1. native cobalt oxide, modelled as wurtzite CoO(0001) with 5.7 bridging OH/nm², Mo(C6H6)2 adsorbed, slab cell with a surface area of 1.40 nm²: transition-state theory on rev-vdW-DF2//r²SCAN+rVV10 (remark: not checked against measurements; a structure isn't fully relaxed; this method nearly closes the oxide's gap) Arrhenius activation energy of molecular desorption at 250 °C 0.55 eV, lg(k_des/s⁻¹), molecular desorption, T = 150 °C 10.0, lg(k_des/s⁻¹), molecular desorption, T = 250 °C 11.3, lg(k_des/s⁻¹), molecular desorption, T = 350 °C 12.1, lg(k_des/s⁻¹), molecular desorption, T = 450 °C 12.7
2. clean molybdenum (110) surface, AlCl3 adsorbed on a full inhibitor layer of (dimethylamino)trimethylsilane (bound by SiMe3(NMe2) → SiC5H14N* + ½ H2; 2.0 per nm²), less one molecule per cell,, slab cell with a surface area of 1.54 nm²: transition-state theory on rev-vdW-DF2//r²SCAN+rVV10 (remark: not checked against measurements; with estimated vibrations) Arrhenius activation energy of molecular desorption at 250 °C 2.79 eV, lg(k_des/s⁻¹), molecular desorption, T = 150 °C -16.3, lg(k_des/s⁻¹), molecular desorption, T = 250 °C -9.9, lg(k_des/s⁻¹), molecular desorption, T = 350 °C -5.7
3. OH-terminated amorphous HfO2 (6.7 OH nm⁻²), bis(tert-butylimido)bis(dimethylamido)molybdenum adsorbed, slab cell with a surface area of 2.39 nm²: transition-state theory on optB88-vdW//r²SCAN+rVV10 (remark: not checked against measurements; one patch of a glass that a learned potential made) Arrhenius activation energy of molecular desorption at 250 °C 1.55 eV, lg(k_des/s⁻¹), molecular desorption, T = 150 °C 5.0, lg(k_des/s⁻¹), molecular desorption, T = 250 °C 8.5, lg(k_des/s⁻¹), molecular desorption, T = 350 °C 10.9, lg(k_des/s⁻¹), molecular desorption, T = 450 °C 12.6
4. TiN(111), with a full layer of O in the places of the next N, and H on one O in three, HfCl4 adsorbed on a full inhibitor layer of 3-hexyne (bound by hexyne + H* → C6H11*; 3.1 per nm²), less one molecule per cell,, 1.62 nm² cell: transition-state theory on optB88-vdW//r²SCAN+rVV10 (remark: not checked against measurements; with estimated vibrations) Arrhenius activation energy of molecular desorption at 250 °C 0.58 eV, lg(k_des/s⁻¹), molecular desorption, T = 150 °C 9.5, lg(k_des/s⁻¹), molecular desorption, T = 250 °C 10.9, lg(k_des/s⁻¹), molecular desorption, T = 350 °C 11.8
5. clean tungsten (110) surface, tricarbonyl(cycloheptatriene)molybdenum adsorbed on a full inhibitor layer of aniline (bound by aniline → C6H6N* + ½ H2; 2.7 per nm²), slab cell with a surface area of 1.48 nm²: transition-state theory on optB88-vdW//r²SCAN+rVV10 (remark: not checked against measurements; with estimated vibrations) Arrhenius activation energy of molecular desorption at 250 °C 0.77 eV, lg(k_des/s⁻¹), molecular desorption, T = 150 °C 8.8, lg(k_des/s⁻¹), molecular desorption, T = 250 °C 10.6, lg(k_des/s⁻¹), molecular desorption, T = 350 °C 11.7
6. clean iridium (111) surface, MoO2Cl2 adsorbed on a full inhibitor layer of (dimethylamino)trimethylsilane (bound by SiMe3(NMe2) → SiC5H14N* + ½ H2; 1.9 per nm²), less one molecule per cell,, slab cell with a surface area of 1.59 nm²: transition-state theory on r²SCAN+rVV10 (remark: not checked against measurements; with estimated vibrations) Arrhenius activation energy of molecular desorption at 400 °C 2.52 eV, log10 of the attempt frequency for molecular desorption in s⁻¹ at 400 °C 17.9, lg(k_des/s⁻¹), molecular desorption, T = 250 °C -6.4, lg(k_des/s⁻¹), molecular desorption, T = 400 °C -0.9, lg(k_des/s⁻¹), molecular desorption, T = 550 °C 2.5
7. OH-terminated amorphous Al2O3 (7.2 OH nm⁻²), MoCl5 adsorbed on a full inhibitor layer of trimethoxy(phenyl)silane (bound by SiPh(OMe)3 + H* → SiC8H11O2* + CH4O; 1.8 per nm²), slab cell with a surface area of 1.11 nm²: transition-state theory on HSE06-D3(BJ)//r²SCAN+rVV10 (remark: not checked against measurements; one patch of a glass that a learned potential made; the slab has a lower form; with estimated vibrations) Arrhenius activation energy of molecular desorption at 400 °C 0.95 eV, lg(k_des/s⁻¹), molecular desorption, T = 250 °C 9.0, lg(k_des/s⁻¹), molecular desorption, T = 400 °C 11.1, lg(k_des/s⁻¹), molecular desorption, T = 550 °C 12.4
8. OH-terminated amorphous SiO2 (4.1 OH nm⁻²), dicarbonyl(methylcyclopentadienyl)(nitrosyl)molybdenum adsorbed on a full inhibitor layer of acetic acid (bound by AcOH + OH* → C2H3O2* + H2O; 3.4 per nm²), slab cell with a surface area of 1.45 nm²: transition-state theory on r²SCAN+rVV10 (remark: not checked against measurements; one patch of a glass that a learned potential made; the slab has a lower form; with estimated vibrations) Arrhenius activation energy of molecular desorption at 250 °C 0.62 eV, log10 of the attempt frequency for molecular desorption in s⁻¹ at 250 °C 17.9, lg(k_des/s⁻¹), molecular desorption, T = 150 °C 10.5, lg(k_des/s⁻¹), molecular desorption, T = 250 °C 11.9, lg(k_des/s⁻¹), molecular desorption, T = 350 °C 12.9
9. a-WO3 surface (4.1 OH nm⁻²) representing the native oxide of tungsten, HfCl4 adsorbed on a full inhibitor layer of trimethoxy(propyl)silane (bound by Si(nPr)(OMe)3 + H* → SiC5H13O2* + CH4O; 2.0 per nm²), slab cell with a surface area of 1.46 nm²: transition-state theory on rev-vdW-DF2//r²SCAN+rVV10 (remark: not checked against measurements; one patch of a glass that a learned potential made; with estimated vibrations) Arrhenius activation energy of molecular desorption at 250 °C 0.63 eV, lg(k_des/s⁻¹), molecular desorption, T = 150 °C 10.0, lg(k_des/s⁻¹), molecular desorption, T = 250 °C 11.5, lg(k_des/s⁻¹), molecular desorption, T = 350 °C 12.5
10. model native oxide of Cu: Cu2O(100), bridging OH coverage 5.6 per nm², HfCl4 adsorbed on a full inhibitor layer of acetylacetone (enol) (bound by Hacac + OH* → C5H7O2* + H2O; 2.8 per nm²), less one molecule per cell,, slab cell with a surface area of 1.43 nm²: transition-state theory on r²SCAN+rVV10 (remark: not checked against measurements; with estimated vibrations) Arrhenius activation energy of molecular desorption at 250 °C 1.99 eV, log10 of the attempt frequency for molecular desorption in s⁻¹ at 250 °C 17.1, lg(k_des/s⁻¹), molecular desorption, T = 150 °C -6.5, lg(k_des/s⁻¹), molecular desorption, T = 250 °C -2.0, lg(k_des/s⁻¹), molecular desorption, T = 350 °C 1.1
11. native oxide of molybdenum, modeled as amorphous MoO3 with 4.1 OH per nm², MoCl5 adsorbed on a full inhibitor layer of pyridine (bound by pyridine → C5H4N* + H*; 2.0 per nm²), less one molecule per cell,, slab cell with a surface area of 1.46 nm²: transition-state theory on optB88-vdW//r²SCAN+rVV10 (remark: not checked against measurements; its electronic state is in doubt; one patch of a glass that a learned potential made; with estimated vibrations) Arrhenius activation energy of molecular desorption at 400 °C 1.82 eV, lg(k_des/s⁻¹), molecular desorption, T = 250 °C 0.3, lg(k_des/s⁻¹), molecular desorption, T = 400 °C 4.3, lg(k_des/s⁻¹), molecular desorption, T = 550 °C 6.7
12. bare Ta(110), tetrakis(dimethylamido)hafnium adsorbed, 1.23 nm² cell: transition-state theory on optB88-vdW//r²SCAN+rVV10 (remark: not checked against measurements) Arrhenius activation energy of molecular desorption at 250 °C 2.87 eV, lg(k_des/s⁻¹), molecular desorption, T = 150 °C -11.8, lg(k_des/s⁻¹), molecular desorption, T = 250 °C -5.2, lg(k_des/s⁻¹), molecular desorption, T = 350 °C -0.8, lg(k_des/s⁻¹), molecular desorption, T = 450 °C 2.4
13. clean copper (100) surface, bis(ethylcyclopentadienyl)ruthenium adsorbed on a full inhibitor layer of (dimethylamino)trimethylsilane (bound by SiMe3(NMe2) → SiC5H14N* + ½ H2; 2.0 per nm²), slab cell with a surface area of 1.01 nm²: transition-state theory on r²SCAN+rVV10 (remark: not checked against measurements; crowded by its periodic images; with estimated vibrations) Arrhenius activation energy of molecular desorption at 250 °C 0.69 eV, log10 of the attempt frequency for molecular desorption in s⁻¹ at 250 °C 18.2, lg(k_des/s⁻¹), molecular desorption, T = 150 °C 10.0, lg(k_des/s⁻¹), molecular desorption, T = 250 °C 11.6, lg(k_des/s⁻¹), molecular desorption, T = 350 °C 12.6
14. β-Si3N4(0001) surface terminated with 6.0 Si-H and 6.0 NH groups per nm², MoCl5 adsorbed, slab cell with a surface area of 1.50 nm²: transition-state theory on r²SCAN+rVV10 (remark: not checked against measurements; includes a rearrangement of the surface; the adsorbed molecule has a nearly broken bond) Arrhenius activation energy of molecular desorption at 250 °C 0.84 eV, log10 of the attempt frequency for molecular desorption in s⁻¹ at 250 °C 17.5, lg(k_des/s⁻¹), molecular desorption, T = 150 °C 7.5, lg(k_des/s⁻¹), molecular desorption, T = 250 °C 9.4, lg(k_des/s⁻¹), molecular desorption, T = 350 °C 10.7, lg(k_des/s⁻¹), molecular desorption, T = 450 °C 11.6
15. clean ruthenium (0001) surface, HfCl4 adsorbed on a full inhibitor layer of (dimethylamino)dimethyl(octyl)silane (bound by SiMe2(nOct)(NMe2) → SiC12H28N* + ½ H2; 1.9 per nm²), less one molecule per cell,, slab cell with a surface area of 1.57 nm²: transition-state theory on r²SCAN+rVV10 (remark: not checked against measurements; it binds more strongly between the inhibitors; the reference layer relaxed to a lower form; with estimated vibrations) Arrhenius activation energy of molecular desorption at 250 °C 0.39 eV, log10 of the attempt frequency for molecular desorption in s⁻¹ at 250 °C 16.5, lg(k_des/s⁻¹), molecular desorption, T = 150 °C 11.8, lg(k_des/s⁻¹), molecular desorption, T = 250 °C 12.8
16. clean (100)-oriented TiC surface, MoOCl4 adsorbed, slab cell with a surface area of 1.21 nm²: transition-state theory on optB88-vdW//r²SCAN+rVV10 (remark: not checked against measurements) Arrhenius activation energy of molecular desorption at 250 °C 3.56 eV, lg(k_des/s⁻¹), molecular desorption, T = 150 °C -23.7, lg(k_des/s⁻¹), molecular desorption, T = 250 °C -15.5, lg(k_des/s⁻¹), molecular desorption, T = 350 °C -10.0, lg(k_des/s⁻¹), molecular desorption, T = 450 °C -6.1
17. Si(100)-(2×1), with one OH and one H on each dimer, and every OH on the same side of the row, MoCl5 adsorbed, 1.18 nm² cell: transition-state theory on optB88-vdW//r²SCAN+rVV10 (remark: not checked against measurements; a lower, reacted state exists; includes a surface proton's move) Arrhenius activation energy of molecular desorption at 250 °C 1.68 eV, lg(k_des/s⁻¹), molecular desorption, T = 150 °C -0.9, lg(k_des/s⁻¹), molecular desorption, T = 250 °C 3.0, lg(k_des/s⁻¹), molecular desorption, T = 350 °C 5.6, lg(k_des/s⁻¹), molecular desorption, T = 450 °C 7.4